Task: estimate the r²SCAN result for an O atom (bonded to 1 In, 1 Ga and 1 Zn; 2.95 Å from the defect) (the lower in coupling of 2 such) at an O vacancy holding one H (charge +1; as H on metal; the missing O was bonded to 2 In, 1 Ga and 1 Zn; nearest metals Ga at 1.7 Å, In at 2.1 Å, In at 2.6 Å, Zn at 2.6 Å and Ga at 3.7 Å) in amorphous In-Ga-Zn-O (In:Ga:Zn = 1:3:2) (remark: such values missed their lab check; a learned potential made the glass).
Answer: oxygen-17 quadrupolar coupling C_Q 4.92 MHz and quadrupolar asymmetry parameter η$_Q$ 0.34

Q: What does r²SCAN give for an O atom (bonded to 3 In and 1 Ga at 2.05 to 2.45 Å) in amorphous InGaZnO4 (cooled at 3 K/ps) (defect-free, quenched sample 8) (remark: such values missed their lab check; a learned potential made the glass)?
A: The oxygen-17 quadrupolar coupling C_Q is 1.82 MHz and the quadrupolar asymmetry parameter η$_Q$ is 0.79.

Task: estimate the r²SCAN result for an O atom (neighbours Ga at 1.80 Å (which has 4 O), In at 2.05 Å (6 O), In at 2.16 Å (6 O); 2.2 Å from the defect) at an O vacancy (charge +2; the missing O was bonded to 1 In and 2 Ga; nearest metals Ga at 2.3 Å, In at 2.5 Å, Ga at 2.6 Å, In at 3.1 Å and In at 3.6 Å) in amorphous In-Ga-Zn-O (In:Ga:Zn = 2:1:1) (remark: such values missed their lab check; a learned potential made the glass).
Answer: oxygen-17 quadrupolar coupling C_Q 4.41 MHz and quadrupolar asymmetry parameter η$_Q$ 0.59

Task: estimate the r²SCAN result for an O atom (bonded to 1 In, 2 Ga and 1 Zn; 1.85 Å from the defect) at interstitial H (charge -1; as a hydroxyl; nearest metals Zn at 2.3 Å, Ga at 2.5 Å, In at 2.7 Å, In at 2.7 Å and In at 2.7 Å) in amorphous In-Ga-Zn-O (In:Ga:Zn = 3:2:1) (remark: such values missed their lab check; a learned potential made the glass; it may ionize in a larger cell; metals trap two of the electrons, and in HSE06 such forms are almost never as stable as charge +1; includes a lasting rearrangement of the glass; the sign means little, as η is near 1).
Answer: oxygen-17 quadrupolar coupling C_Q -2.55 MHz and quadrupolar asymmetry parameter η$_Q$ 0.96

Q: What does r²SCAN give for an O atom (bonded to 1 In and 2 Ga; 3.09 Å from the defect) at an O vacancy holding one H (charge +1; as H on metal; the missing O was bonded to 3 Ga; nearest metals Ga at 2.0 Å, Ga at 2.2 Å, Ga at 2.7 Å, Ga at 3.0 Å and Ga at 3.3 Å) in indium gallium oxide (amorphous, 1 In per 5 Ga) (remark: such values missed their lab check; a learned potential made the glass; includes a lasting rearrangement of the glass)?
A: The oxygen-17 quadrupolar coupling C_Q is 3.90 MHz and the quadrupolar asymmetry parameter η$_Q$ is 0.89.

Task: estimate the HSE06 on r²SCAN geometries result for an O atom (bonded to 1 Ga and 2 Zn; 3.91 Å from the defect) at interstitial H (charge +1; as a hydroxyl; nearest metals Ga at 2.4 Å, Zn at 2.6 Å, Zn at 2.7 Å, Zn at 2.8 Å and Ga at 3.2 Å) in amorphous In-Ga-Zn oxide (In:Ga:Zn = 1:3:6) (remark: such values missed their lab check; a learned potential made the glass).
Answer: oxygen-17 quadrupolar coupling C_Q 5.57 MHz

Q: What does LAK on r²SCAN geometries give for an O atom (bonded to 1 In and 2 Ga; 3.94 Å from the defect) at an O vacancy holding one H (charge -1; as H on metal; the missing O was bonded to 1 In and 3 Ga; nearest metals In at 2.0 Å, Ga at 2.1 Å, Ga at 2.2 Å, Ga at 2.4 Å and Ga at 3.2 Å) in indium gallium oxide (amorphous, 1 In per 2 Ga) (remark: such values missed their lab check; a learned potential made the glass; metals trap two of the electrons, and in HSE06 such forms are almost never as stable as charge +1)?
A: The oxygen-17 quadrupolar coupling C_Q is 2.98 MHz.

Q: What does r²SCAN with semicore states give for an O atom (bonded to 2 In and 1 Ga at 1.80 to 2.24 Å) in amorphous In-Ga-Zn-O (In:Ga:Zn = 3:1:2) (non-defective cell, melt-quench realization 3) (remark: such values missed their lab check; a learned potential made the glass)?
A: The oxygen-17 quadrupolar coupling C_Q is 4.95 MHz.

Q: What does HSE06 on r²SCAN geometries give for an O atom (bonded to 1 In and 2 Ga; 3.08 Å from the defect) at interstitial H (charge +1; as a hydroxyl; nearest metals Ga at 2.4 Å, Zn at 2.8 Å, In at 2.8 Å, In at 3.4 Å and In at 3.5 Å) in amorphous In-Ga-Zn-O (In:Ga:Zn = 2:3:1) (remark: such values missed their lab check; a learned potential made the glass)?
A: The oxygen-17 quadrupolar coupling C_Q is 5.03 MHz.

Q: What does LAK on r²SCAN geometries give for an O atom (bonded to 4 In; 2.93 Å from the defect) at an O vacancy holding one H (charge -1; as H on metal; the missing O was bonded to 3 In and 1 Ga; nearest metals Ga at 1.7 Å, In at 2.4 Å, In at 2.6 Å, In at 2.9 Å and In at 3.4 Å) in amorphous In-Ga-Zn-O (In:Ga:Zn = 3:1:1) (remark: such values missed their lab check; a learned potential made the glass; it may ionize in a larger cell; metals trap two of the electrons, and in HSE06 such forms are almost never as stable as charge +1; includes a lasting rearrangement of the glass)?
A: The oxygen-17 quadrupolar coupling C_Q is 2.72 MHz.

Task: estimate the r²SCAN result for an O atom (bonded to 4 Zn; 2.90 Å from the defect) at an O vacancy holding one H (charge -1; as H on metal; the missing O was bonded to 2 In and 2 Zn; nearest metals Zn at 1.8 Å, In at 2.0 Å, Zn at 2.3 Å, In at 2.7 Å and In at 3.7 Å) in amorphous In-Ga-Zn-O (In:Ga:Zn = 5:1:6) (remark: such values missed their lab check; a learned potential made the glass; it may ionize in a larger cell; metals trap two of the electrons, and in HSE06 such forms are almost never as stable as charge +1; the sign means little, as η is near 1).
Answer: oxygen-17 quadrupolar coupling C_Q 2.43 MHz and quadrupolar asymmetry parameter η$_Q$ 0.93

Task: estimate the LAK on r²SCAN geometries result for an O atom (bonded to 1 In and 3 Zn at 2.01 to 2.17 Å) in indium zinc oxide (amorphous, 1 In per 2 Zn) (non-defective cell, melt-quench realization 1) (remark: such values missed their lab check; a learned potential made the glass).
Answer: oxygen-17 quadrupolar coupling C_Q 3.53 MHz